Simulation summary

Compound, Symmetry, Method, Calculated band gap [eV]
PdSe2O5, "C2/c, monoclinic", GW (G0W0@r²SCAN), 2.97